PBEsol ΔSCF on r2SCAN+rVV10 geometries gives a surface In atom (bonded to 4 O; 0.7 Å below the adsorbate-free surface's top heavy atom) beside reacted GaEt3 (split into C4H10Ga (on O) and C2H5 (on Ga)) on bare amorphous InGaZnO4 (coverage 0.86 per nm²) (remark: its lab check passed, but had no case like this; one small patch, and a learned potential made the glass; its calibration, in a metal, may not carry over; other products may be lower) an In 3d5/2 binding energy (referenced to the vacuum level of the adsorbate-free surface, calibrated to one measured line) of 450.51 eV.
HSE06 ΔSCF on r2SCAN+rVV10 geometries predicts that a surface In atom (bonded to 5 O, and to O of the adsorbate; 1.7 Å below the adsorbate-free surface's top heavy atom; one of 3 alike) beside the adsorbed product of the step OH* + MeSO3H → O3SMe* + H2O on hydroxyl-terminated bixbyite In2O3(111) with 3.4 bridging OH groups per square nanometer (coverage = 0.56/nm2) (remark: its lab check passed, but had no case like this; its calibration, in a metal, may not carry over; the product may have lower forms) has an In 3d5/2 binding energy (referenced to the vacuum level of the adsorbate-free surface, calibrated to one measured line) of 448.64 eV.